Simulation summary

[r2SCAN] Mg4YPt2 in P4_2/mnm, Mg-site In, 1 out of 32: electronic DOS in a window of about ±0.4 eV centered on the Fermi energy = 0.490 states/eV per atom